Compound  Space group  Case  Functional  Remark  Equilibrium activation energy of diffusion by Ni vacancies, from its most stable site (Ni-rich) [eV]  Equilibrium activation energy of diffusion by Ni vacancies, from its most stable site (Si-rich) [eV]
Ni2Si  Pnma  dissolved V, rich limits set by the pure elements or spontaneous vacancies, ignoring other compounds  r²SCAN  this method missed its lab check  3.36  1.95